First-principles data

Within r²SCAN+SOC, Ta2WCo [Fm-3m] (on the lattice of Ta2WRu) is found to have a net magnetic moment of 0.28 μB/atom.
GdYIr3Ga [R3m] was studied in r2SCAN meta-GGA, where its net magnetic moment equals 1.19 μB/atom.
Within DFT-LDA, LaEr2In3 [P4/mmm] is found to have a net magnetic moment of 0.80 μB/atom.
TiBiTe2 [P-6m2] was studied in AM05+SOC, where its net magnetic moment equals 0.07 μB/atom.
Within HSE06 hybrid DFT, MnNiPtAl [F-43m] (remark: doubtful: the run may have ended in a false, metastable or unconverged electronic or spin state) is found to have a net magnetic moment of 1.40 μB/atom.
KMnSe2 [I-4m2] was studied in BEEF-vdW, where its net magnetic moment equals 1.00 μB/atom.
Within GGA-PBEsol, MnCo3Ga4 [P4/mmm] (+1% uniaxial strain along [001]) is found to have a net magnetic moment of 0.30 μB/atom.
Within DFT-LDA, BaCrF6 [R-3m] (+0.5% biaxial strain in the (0001) plane) is found to have a net magnetic moment of 0.25 μB/atom.
Within PBEsol+SOC, MnRuAs4 [P2/m] is found to have a net magnetic moment of 0.17 μB/atom.
Within HSE06+D3(BJ), W2VS5Te [Cm] is found to have a net magnetic moment of 0.11 μB/atom.
SrEuCu2As2 [P-3m1] (on the lattice of SrCaCu2As2) was studied in PBEsol+SOC, where its net magnetic moment equals 1.16 μB/atom.
Within HSE06 hybrid DFT, TbRu2B2 [I4/mmm] (on the lattice of TbFe2B2) is found to have a net magnetic moment of 1.42 μB/atom.
Within r2SCAN meta-GGA, MnAl2 [P4/mmm] (on the lattice of MnGa2) is found to have a net magnetic moment of 0.62 μB/atom.
Sr2CoZnO2Se2 [P3m1] (-1.5% uniaxial strain along [11-20]) was studied in r2SCAN meta-GGA (remark: not the ground state), where its net magnetic moment equals 0.38 μB/atom.
C38-type manganese aluminum germanide (+2% uniaxial strain along [001]) was studied in WC, where its net magnetic moment equals 0.71 μB/atom. Experimentally, unstrained MnAlGe (Cu2Sb type, P4/nmm) has a saturation moment per atom of 0.567 μB.
FePt2Hg [P4/mmm] was studied in HISS, where its net magnetic moment equals 1.04 μB/atom.